{"formula": "In3AlAs4", "sg": "P-43m", "case": "Pt on Al's site, an ordered alloy, in the growth that favours it most, with chemical potentials relative to the elements of -1.24 eV for Pt and -0.94 eV for Al", "xc": "r2SCAN+rVV10 with HSE06 band edges", "remark": "a lower state may be missing; not checked against measurements", "E_form at the VBM (q = +1) [eV]": 2.39, "E_form at the VBM (q = 0) [eV]": 2.80, "midgap formation energy [eV]": 2.80}
{"formula": "bare monoclinic HfO2(-111)", "case": "C atom (bonded to 3 H and N; one of 6 alike) of intact adsorbed SiH(NMe2)3, coverage 0.76 per nm²", "xc": "HSE06 ΔSCF on r2SCAN+rVV10 geometries", "remark": "its lab check passed, but had no case like this", "binding energy E_b of the carbon 1s level with respect to the vacuum level of the surface without adsorbates (calibrated to one measured line) [eV]": 290.83}
{"formula": "4H-SiC", "sg": "P63mc", "case": "Ge on Si's site next to O on C's site, 4H polytype, charge +2, on the C site with 4 Si at 1.88 to 1.90 Å and the Si site with 4 C at 1.89 to 1.90 Å, atom: Ge with 3 C at 1.90 Å and 1 O at 2.24 Å, part of the defect", "xc": "PBEsol ΔSCF on r2SCAN geometries", "remark": "such values missed their lab check", "Ge 2p core-level shift with respect to Ge_Si in the 0 charge state [eV]": 1.61}
{"formula": "amorphous GaZnO_x (Ga/Zn = 2/1)", "case": "O atom (bonded to 3 Ga at 1.84 to 1.94 Å), pristine, quenched model 8", "xc": "r2SCAN with semicore states", "remark": "such values missed their lab check; a learned potential made the glass", "NQCC C_Q for ¹⁷O [MHz]": 5.24}
{"formula": "HfZrO4", "sg": "Pc", "case": "N on O's site next to Si on Hf's site, polar orthorhombic phase, Hf and Zr in alternate (001) planes, charge +2, spin 1/2, on the O site with 2 Hf and 2 Zr at a mean 2.19 Å, about C1 symmetry, nucleus: O with 1 Si at 1.64 Å, 1 Hf at 2.16 Å and 1 Zr at 2.41 Å, 2.54 Å from the atom with the most spin", "xc": "HSE06", "¹⁷O Fermi contact term [MHz]": -4.79, "¹⁷O dipolar hyperfine coupling T (A∥ = a_iso + 2T) [MHz]": -3.02, "nuclear quadrupole coupling constant of ¹⁷O [MHz]": -3.92, "EFG asymmetry (V_xx − V_yy)/V_zz": 0.56, "spin-up minus spin-down electron count in the atom's Voronoi cell [electrons]": 0.016, "s-projected spin magnetization within the atom's PAW sphere [electrons]": 0.001}
{"formula": "amorphous multicomponent oxide with In, Ga and Zn cations in a mole ratio of 3:1:2", "case": "Zn atom (neighbours O at 1.95, 1.97 and 2.00 Å; H at 1.64 Å; nearest metal Zn at 3.12 Å; 1.64 Å from the defect) at two interstitial H from a split H2 (charge 0; as one H on metal and a hydroxyl; the metals nearest to either H are Zn at 1.6 Å, Zn at 1.9 Å, Ga at 2.3 Å, Zn at 2.5 Å and In at 2.7 Å)", "xc": "r²SCAN", "remark": "such values missed their lab check; a learned potential made the glass; includes a lasting rearrangement of the glass; the sign means little, as η is near 1", "⁶⁷Zn quadrupole coupling C_Q (eQV_zz/h) [MHz]": 18.8, "electric-field-gradient (EFG) asymmetry η": 0.83}
{"formula": "hexagonal lanthanum oxide", "sg": "No. 164", "case": "Ti_La, total spin moment of 0 μB in the +1 charge state and 1 μB in the 0 charge state", "xc": "r²SCAN", "remark": "from an extrapolated curve; such values missed their lab check", "relaxation energy in charge state 0, from the equilibrium geometry of charge state +1 [eV]": 1.06, "Huang–Rhys factor for lattice relaxation after the charge-state change +1 → 0, evaluated in charge state 0": 28}
{"formula": "formation of Ir(CH2CHCH2)(NH2)2(CO)3 from Ir(CH2CHCH2)(CO)3 and N2H4 by gas-phase oxidative addition", "xc": "transition-state theory with Eckart tunneling on r2SCAN-D4//ωB97X-D3(BJ)", "remark": "the same calculation in ωB97M-V missed its lab check on rates; may be far slower at low pressure", "log10(k_∞/cm³ molecule⁻¹ s⁻¹) at 100 °C": -43.6, "log10(k_∞/cm³ molecule⁻¹ s⁻¹) at 200 °C": -37.1, "log10(k_∞/cm³ molecule⁻¹ s⁻¹) at 300 °C": -32.8, "log10(k_∞/cm³ molecule⁻¹ s⁻¹) at 400 °C": -29.7}
{"formula": "reaction Ta((CH3)3CN)(N(CH3)2)* → Ta(N(CH3)2)* + (CH3)3CN* on Al-terminated Al3Ta(110) precovered with 17.2 Al per nm²", "case": "cell cross-section 1.4 nm^2", "xc": "optB88-vdW//rev-vdW-DF2", "remark": "this method puts whole depositions too far uphill; the surface itself rearranges; an adsorbed state may be short-lived", "reaction energy relative to isolated adsorbed species, without coadsorbate interactions [eV]": -0.35}
{"formula": "one carbon atom on free-standing monolayer hexagonal BN with a four-atom pore made by removing one B and its three neighbours", "case": "permeation TS", "xc": "RPBE-D3(0) on r2SCAN+rVV10 geometries", "remark": "bonds of the sheet break open; the top is no saddle, but the path's highest minimum", "total spin moment M_s [μ_B]": 2}
{"formula": "on Ru(10-11), the step SiHOC(CH3)(CHC(CH3)(O))(a) → acac(a) + SiH(a)", "case": "acac: acetylacetonate", "xc": "rev-vdW-DF2", "remark": "this method missed its lab check", "activation energy from the adsorbed reactant [eV]": 0.46}
{"formula": "ReCoB", "sg": "No. 62", "xc": "LAK", "remark": "not checked against measurements; the lattice has imaginary phonons at 295 K in one or more functionals", "areal ballistic conductance for transport normal to the (001) plane [×10¹⁵ S/m²]": 0.500, "areal ballistic conductance for transport normal to the (100) plane [×10¹⁵ S/m²]": 0.375, "areal ballistic conductance for transport normal to the (010) plane [×10¹⁵ S/m²]": 0.740, "areal ballistic conductance for transport normal to the (110) plane [×10¹⁵ S/m²]": 0.667, "areal ballistic conductance for transport normal to the (101) plane [×10¹⁵ S/m²]": 0.434, "areal ballistic conductance for transport normal to the (011) plane [×10¹⁵ S/m²]": 0.692}